Computed values

Compound, Space group, Method, Result, experiment
ZrAl, "R3̄m, rhombohedral", DFT-PBEsol, ρ_calc 5.26 g/cm³; N(EF) 0.47 per eV per atom, "ZrAl (Cmcm): density = 5.02 g/cm³ (X-ray density, Guinier X-ray diffraction)"
Ti₂MnAl, "F4̄3m, cubic", DFT-PBEsol, ρ_calc 5.10 g/cm³; N(EF) 0.34 per eV per atom, -
Lu₂PaS₄, "P2/m, monoclinic", DFT-r2SCAN, ρ_calc 7.35 g/cm³; E_compound − E_competing phases 52 meV atom⁻¹; cohesion energy 5.94 eV atom⁻¹; N(EF) 0.44 per eV per atom, -
Lu₂AuIn, "Fm3̄m, cubic", DFT-r2SCAN, ρ_calc 11.84 g/cm³; cohesion energy 4.29 eV atom⁻¹; N(EF) 0.40 per eV per atom, -
As₂Se₃, "R3̄m, rhombohedral", r2SCAN+rVV10, ρ_calc 5.56 g/cm³; cohesion energy 2.95 eV atom⁻¹, As2Se3 (amorphous): density = 4.55 g/cm³; As2Se3 (phase not stated): cohesive energy = 2.93 eV per atom (heats of formation)
Ba₄Ti₂O₇, "C2/m, monoclinic", DFT-r2SCAN, ρ_calc 5.84 g/cm³; E_compound − E_competing phases 38 meV atom⁻¹; cohesion energy 5.94 eV atom⁻¹; N(EF) 0.12 per eV per atom, -
Ru₂ZrIn, "Fm3̄m, cubic", DFT-r2SCAN, ρ_calc 10.10 g/cm³; cohesion energy 5.62 eV atom⁻¹; N(EF) 0.98 per eV per atom, -
Ti₂ReB₆, "P6̄m2, hexagonal", DFT-PBE, ρ_calc 6.95 g/cm³; E_compound − E_competing phases 236 meV atom⁻¹; cohesion energy 6.83 eV atom⁻¹; N(EF) 0.21 per eV per atom, -
CoMn₂F₆, "P4₂/mnm, tetragonal", r2SCAN+U, ρ_calc 4.11 g/cm³; E_compound − E_competing phases 1 meV atom⁻¹, -
Cu₃NbSe₄, "I4̄2m, tetragonal", vdW-DF-cx, ρ_calc 5.95 g/cm³; E_compound − E_competing phases 64 meV atom⁻¹, -
PO2Br, Pc, r2SCAN+rVV10, ρ_calc 3.18 g/cm³; E_compound − E_competing phases 53 meV atom⁻¹; cohesion energy 4.25 eV atom⁻¹, -
Ti₄WMoGa₂, "P4/mmm, tetragonal", DFT-r2SCAN, ρ_calc 8.12 g/cm³; E_compound − E_competing phases 61 meV atom⁻¹; cohesion energy 5.09 eV atom⁻¹; N(EF) 0.63 per eV per atom, -